Calculated properties

We ran scalar-relativistic Hartree-Fock on the O + Se system (two neutral atoms in free space) (energy: CM frame, scattering: classical, potential: repulsive part, state: lowest found) (remark: not checked against measurements) and found that its MTCS at 100 eV is 2.53 Å², its MTCS at 300 eV is 1.51 Å², its MTCS at 1000 eV is 0.703 Å² and its MTCS at 3000 eV is 0.313 Å². We ran r²SCAN + T-matrix and Boltzmann transport on the point defect N_{As} in ZB GaAs (electrically neutral) (remark: this method missed its lab check) and found that its defect density threshold for 10% suppression of κ_ph at T = 300 K is 2.4e+19 cm^-3 and its defect density threshold for 50% suppression of κ_ph at T = 300 K is 4.6e+20 cm^-3.